Computed values

Crystal  Symmetry  Case  Functional  Remark  Result
Ag2S3SnTeZn  Cm  -  r2SCAN+rVV10  -  bulk modulus 58 GPa
RbCu2(SO4)2(OH)·H2O  Cm  -  HSE06 hybrid DFT  -  calculated E_g (direct) 4.14 eV
BaGa3Pt2  Cmcm  -  r2SCAN meta-GGA  -  formation energy per atom -0.79 eV per atom
CsO6SbTe  Imma  neutral vacant oxygen site, O-rich  HSE06 hybrid DFT  -  formation energy 2.55 eV
Ti5AgSn3  P63/mcm  -  r2SCAN+rVV10  the magnetic order is undecided  maximum local moment m_max 0.59 μB; saturation magnetization 0.15 T; magnitude of the spin polarisation P at the Fermi energy 3 %; energetic preference for ferromagnetism over the lowest-lying alternative ordering 2 meV per magnetic atom
BiLa3O6(21-1) surface  P2_1/m  -  r2SCAN meta-GGA  -  ionisation potential from a semi-local functional 5.57 eV; depth of the conduction band minimum below the vacuum level in semilocal DFT 2.35 eV
Ca2GeLaN  P4/mmm  -  r2SCAN+rVV10  -  formation energy per atom -1.10 eV per atom
copper(I) tetracyanoborate (CuBC4N4)  P-43m  germanium-for-nitrogen substitution  the study of a defect (r2SCAN, against HSE06's band edges)  -  energy of formation of the defect with the Fermi energy at the gap centre, in the growth limit that favours it 4.74 eV
Al4Ce3Si6  P-3m1  -  r2SCAN meta-GGA  -  mass density 4.24 g/cm³; formation energy with respect to competing phases -1 meV per atom; cohesive energy of the solid 4.67 eV per atom; total DOS at the Fermi energy 0.43 per eV per atom
GaMn6V5  Immm  -  r2SCAN meta-GGA  -  volume 13.4 A^3/atom
LaGaTe2  P21/m  (11-2) surface  r2SCAN+rVV10  -  surface energy σ 0.61 J/m^2
C6H4B2N2SeCl6  C2/c  Sb on Se's site  the study of a defect (r2SCAN+rVV10, against HSE06's band edges)  -  energy of formation of the defect with the Fermi energy at the gap centre, in the growth limit that favours it 2.42 eV
lithium indium double tungstate (LiInW2O8)  C2/c  -  HSE06 hybrid DFT  -  calculated energy gap 4.61 eV
Ba2S8Zr3  C2/m  neutral vacant sulfur site, S-rich  r2SCAN meta-GGA  -  formation energy 3.55 eV
zirconium tungstomolybdate (ZrWMoO8)  P3m1  (11-20) surface plane  r2SCAN+D4  -  surface energy σ 0.94 J/m^2
GaPt2Si2(0001) surface  P6_3/mmc  -  r2SCAN meta-GGA  -  E_vac − E_F 4.66 eV
zircon-type holmium(III) phosphate  -  -  the study of doping limits (r2SCAN, against HSE06's band edges)  -  n-type Fermi-level pinning position below the conduction band edge 1.86 eV; p-type doping limit relative to the valence band maximum 0.57 eV
O16SnTi5Zn4  P1  spin-restricted  r2SCANh  -  formation energy per atom -2.62 eV per atom
B2CaHfO6  R-3  -  r2SCAN+rVV10  -  formation energy per atom -3.24 eV per atom
AuCd15Hg16O16Se16  P1  -  r2SCAN meta-GGA  -  volume 21.4 A^3/atom
AuPt3  R-3m  -  r2SCAN meta-GGA  -  mass density 20.56 g/cm³; formation energy with respect to competing phases 30 meV per atom; cohesive energy of the solid 5.09 eV per atom; total DOS at the Fermi energy 1.26 per eV per atom
NbSi  Cmcm  -  r2SCAN, from the Fermi surface  -  average plasma frequency 5.49 eV
STaTe(001) surface  P2_1/m  -  r2SCAN meta-GGA  on (001), next to Te  r2SCAN activation energy for H2 dissociation from the gas phase 1.798 eV; r2SCAN energy of H2 fragments coadsorbed on neighboring sites 1.16 eV; r2SCAN transition-state energy for H2 dissociation 1.80 eV
Cu4LaSc  P6/mmm  -  r2SCAN+rVV10  -  net spin moment 0.00 Bohr magnetons per atom